KTlSi (P-6m2, #187) was studied in PBEsol+D3(BJ), where its ΔHf equals 0.09 eV per atom. Within PBEsol+D3, Cs₃AuBr₂ (I4/mmm, #139) (fixed Cs₃AuI₂ cell) is found to have a frequency of the lowest Γ-point optical mode (negative values denote imaginary frequencies) of 25.86 cm-1. Within DFT (r2SCAN), V₂Ni (C2/m, #12) is found to have a density of electronic states g(E) within roughly 0.4 eV on either side of the Fermi level of 0.998 states/eV per atom and a maximum zone-centre vibrational frequency of the computational cell of 329.9 cm-1. CaPb₂SnTe₄ (P2/m, #10) was studied in mBJ (remark: doubtful), where its directionally averaged hole effective mass (harmonic mean) equals 0.103 m0. Be₂CdSSe₂ (Cmc2₁, #36) was studied in hybrid DFT (HSE06), where its calculated minimum vertical band gap equals 3.598 eV. Ti₄ZnInO₂ (P-6m2, #187) (+2.4% biaxial strain in (10-10), no Poisson relaxation) was studied in DFT-PBEsol, where its density of electronic states g(E) within roughly 0.2 eV on either side of the Fermi level equals 0.685 states/eV per atom, its strain energy Es equals 15.86 meV per atom and its mean biaxial stress (tension positive) equals 7.429 GPa. Within DFT-PBEsol, Bi₄O₄TeSe (Cmmm, #65) is found to have a shear sound speed (polycrystalline) of 1.957 km s⁻¹ and a Debye characteristic temperature from elastic data of 243.6 K. Hf₃Ti₅In₂ (C2, #5) was studied in DFT-PBEsol, where its calculated energy gap equals 0.00 eV. Within rigid-ion Morse (force field), Sr₆SnO₈ (Fm-3m, #225) is found to have a bulk modulus B0 of 72 GPa. NbV₅ (Cmmm, #65) was studied in hybrid DFT (HSE06), where its calculated energy gap equals 0.00 eV. Mn₂PtGe (P4/mmm, #123) (under uniaxial strain of -2.4% in the [100] direction) was studied in HSE12, where its frequency of the lowest Γ-point optical mode (negative values denote imaginary frequencies) equals 90.98 cm-1. Ga₄AlN₄As (I-4m2, #119) was studied in DFT-PBEsol, where its ΔHf equals -0.51 eV per atom. CoCuSn8 (C222) was studied in optPBE-vdW, where its density of electronic states g(E) within roughly 0.2 eV on either side of the Fermi level equals 0.452 states/eV per atom. In₅P₂Bi₃ (I-4m2, #119) was studied in MGGAC, where its calculated energy gap equals 0.00 eV. ZrHfZn4 (F-43m) was studied in DFT (r2SCAN), where its calculated density equals 9.027 g/cm^3, its mean nearest-neighbour distance equals 2.733 angstrom, its unit-cell parameter a equals 7.312 angstrom and its average nearest-neighbor distance at the 16-coordinate Hf site equals 3.065 angstrom. Zr2NbAuN (P4/mmm) was studied in hybrid DFT (HSE06), where its calculated energy gap equals 0.00 eV. Rb2Li2SeTe (P4mm) was studied in DFT-PBEsol, where its frequency of the lowest Γ-point optical mode (negative values denote imaginary frequencies) equals 61.69 cm-1, its direction-averaged optical dielectric constant equals 4.442, its long-wavelength index of refraction (isotropic average) equals 2.108 and its signed birefringence (nε − nω) equals -0.077. Within DFT (r2SCAN), In2PbBr2I2 (C2/m) (+2.4% biaxial strain in the (100) plane) is found to have a strain energy Es of 2.903 meV per atom and a mean biaxial stress (tension positive) of 0.495 GPa. VSe (P63/mmc) was studied in r2SCAN+SOC (remark: not the ground state), where its net magnetization equals 1.49 μB/atom. Within TM, Zr₂VAl₃ (R-3m, #166) (under uniaxial strain of -1.2% in the [0001] direction) is found to have a density of electronic states g(E) within roughly 0.2 eV on either side of the Fermi level of 0.900 states/eV per atom, a spin polarization P close to the Fermi level of -8.46 % and a maximum local spin moment of 0.493 μ_B. SrCaCl2 (R-3m) was studied in DFT-PBEsol, where its frequency of the lowest Γ-point optical mode (negative values denote imaginary frequencies) equals 63.40 cm-1. Ba₄ZnBi₅ (C2/m, #12) was studied in hybrid DFT (HSE06) (remark: doubtful: the cell and its end members may not have kept one structure), where its excess enthalpy over a mechanical mixture of Immm Ba₂Zn₃ and Immm Ba₂Bi₃ equals -43.95 meV per atom. CS₂ (carbon disulfide) (R-3c, #167) (at 2 GPa) was studied in r2SCAN+D3(BJ), where its volumetric change equals -16.30 %. Within DFT (LDA), CuInSn (P4₂/mmc, #131) is found to have a density of electronic states g(E) within roughly 0.4 eV on either side of the Fermi level of 0.348 states/eV per atom. Within hybrid DFT (HSE06), Ga₃SbAs₂ (I-4m2, #119) is found to have a calculated energy gap of 0.80 eV. Within MACE-MPA-0 (machine-learned potential), Al₄PN₂Sb (P-4m2, #115) is found to have a cell volume per atom of 16.3 Å^3/atom. TlTaF6 (R-3) was studied in hybrid DFT (HSE06) (remark: doubtful), where its average electron effective mass equals 2.65 m0. Within HISS, Mo4S5Se3 (P3m1) is found to have a calculated minimum vertical band gap of 0.602 eV. Within hybrid DFT (HSE06), GdGaO₃ (gadolinium orthogallate) (R3c, #161) is found to have a net magnetization of 1.40 μB/atom. Within MACE-MPA-0 (machine-learned potential), HgMg₃O₄ (P-4m2, #115) is found to have a ΔHf of -2.13 eV per atom. Na₂Pd₃O₄ (Immm, #71) was studied in MACE-MPA-0 (machine-learned potential) (remark: without LO-TO splitting), where its maximum zone-center phonon frequency (no LO-TO splitting) equals 519 cm-1. Ca₃Pt₂Au (P4/mmm, #123) was studied in MACE-MPA-0 (machine-learned potential), where its ΔHf equals -0.86 eV per atom.